We ran GGA-PBEsol on TiPtCuZn in I-4m2, No. 119 and found that its incompressibility is 177 GPa.

When Ru3Ir2Ag in P3m1 is calculated with GGA-PBEsol, the incompressibility is 293 GPa.

When WNi2Au in P4/mmm, No. 123 is calculated with GGA-PBEsol, the incompressibility is 231 GPa.

When ZnCuAg4 in C2/m, No. 12 is calculated with HSE06, the incompressibility is 95 GPa.